Calculated properties

The band of the rock of NH2 bonded to Si (2 modes per cell) at the reacting site before the step N-H* + Si(nPr)Cl3 → N-Si(nPr)Cl2* + HCl on β-Si3N4(0001) covered with NH2 (6.0 nm⁻²) and NH (6.0 nm⁻²) (simulation cell of 1.5 nm²) was studied in rev-vdW-DF2 (remark: such values missed their lab check in r2SCAN+rVV10; less sure, as it couples to atoms that were held), where its intensity-weighted mean harmonic frequency equals 840 cm⁻¹.

The reaction [C5H13O2Si]* + Mo(CO)6 → [C5H13O2Si]Mo(CO)5* + CO at a full inhibitor layer of trimethoxy(propyl)silane (bound by Si(nPr)(OMe)3 + H* → SiC5H13O2* + CH4O; 2.8 per nm²), less one molecule per cell, on a-SiO2 (4.1 OH/nm²) (supercell area of 1.45 nm²) was studied in r2SCAN+rVV10 (remark: one patch of a glass that a learned potential made; the slab has a lower form), where its q_Bader of the reacting O atom at the transition state equals -1.42 e, its q_Bader of the reacting Mo atom at the transition state equals 1.45 e and its q_Bader of the reacting C atom at the transition state equals 1.13 e.